DFT results

- Cmcm LaRh(010) on Fm-3m CaF2(111): r2SCAN+rVV10 shortest distance across 2.63 Å, interface dipole 0.652 eV
- Fm-3m BaS(100) on R-3 Y6WO12(01-12), fit 2: r2SCAN+rVV10 with HSE06 band edges valence offset (film less substrate) 1.42 eV, conduction offset (film less substrate) 0.0654 eV
- C₄₉-TiSi₂ in contact with In₂AsP(001): r2SCAN interface energy 0.475 J/m²
- Ni(111)–CuAlO₂(011̄2) interface: r2SCAN+rVV10 spacing 2.00 Å
- Fm-3m LiF(100) on P213 FeSi(100): r2SCAN+rVV10 with HSE06 band edges valence offset (film less substrate) -5.20 eV, conduction offset (film less substrate) 5.19 eV
- Al₂O₄Zn spinel (Fd3̄m, No. 227): HSE06 calculated least direct gap 5.99 eV
- PtCoO₂(0001)/LiTl(110) interface, coincidence cell 3: r2SCAN+rVV10 work of separation 3.75 J/m², shortest distance across 2.44 Å, contact potential 1.55 eV
- antiperovskite Ca₃OSn: PBEsol calculated band gap 0.00 eV
- Fm-3m LiF(100) on I41/a BaWO4(001): r2SCAN+rVV10 with HSE06 band edges valence offset (film less substrate) -1.42 eV, conduction offset (film less substrate) 4.21 eV
- TaS₂(0001)/NbSb₂(001) interface, coincidence cell 4: r2SCAN+rVV10 work of separation 1.83 J/m², shortest distance across 2.41 Å, contact potential 2.33 eV
- SrF₂(111)/Mg₂NF(101) interface, coincidence cell 2: r2SCAN+rVV10 work of separation 0.694 J/m², shortest distance across 1.97 Å, interface dipole -0.204 eV
- YF₃(010)/cubic HfO₂(110) interface: r2SCAN+rVV10 work of separation 1.27 J/m², shortest distance across 2.03 Å, interface dipole 0.654 eV
- YScO₃(100)/Bi₂S₃(100) interface: r2SCAN+rVV10 with HSE06 band edges valence offset (film less substrate) -1.47 eV, conduction offset (film less substrate) 3.21 eV
- Al₁₂LaO₁₉ (P6₃/mmc, No. 194): r2SCAN largest atomic moment 0.32 μB, magnetisation 0.02 T, size of the spin polarisation at Fermi level 80 %, lead of parallel spins over the best other order 10 meV per magnetic atom
- R-3 MgPSe3(0001) on P63/mmc MoTe2(0001): r2SCAN+rVV10 with HSE06 band edges valence offset (film less substrate) -1.43 eV, conduction offset (film less substrate) 0.366 eV
- CaF₂(110)/SrV₂O₆(101) interface, coincidence cell 2: r2SCAN+rVV10 with HSE06 band edges valence offset (film less substrate) -2.41 eV, conduction offset (film less substrate) 2.88 eV
- Nb₅Si₃(100)/CaTe(100) interface: r2SCAN+rVV10 shortest distance across 2.80 Å, interface dipole 0.909 eV
- TiAl(101)–polar orthorhombic hafnia-structured HfO₂(210) interface: r2SCAN+rVV10 with HSE06 band edges electron barrier 1.81 eV
- Pt3Ir on amorphous HfO2: r2SCAN (remark: a learned potential made the glass; this method failed a lab check: effective work function on HfO₂) effective work function 5.00 eV
- Ag(100) contact to CaS(100): r2SCAN+rVV10 with HSE06 band edges (remark: this method failed a lab check: a barrier's change between two metals on one substrate) electron barrier 1.11 eV, hole barrier 2.28 eV
- ZrH₂(101) contact to CdF₂(110), coincidence cell 3: r2SCAN+rVV10 with HSE06 band edges (remark: this method failed a lab check: a barrier's change between two metals on one substrate) electron barrier 0.119 eV, hole barrier 5.11 eV
- MgO(100)/BaO₂(001) interface: r2SCAN+rVV10 work of separation 0.472 J/m², shortest distance across 2.44 Å, interface dipole 0.201 eV
- Sr₂NI(101̄4)/BaSi₂O₅(100) interface: r2SCAN+rVV10 work of separation 0.599 J/m², shortest distance across 2.62 Å, interface dipole 1.59 eV
- Zr(0001)–Hf-terminated SrHfO₃(010) interface: r2SCAN+rVV10 spacing 1.51 Å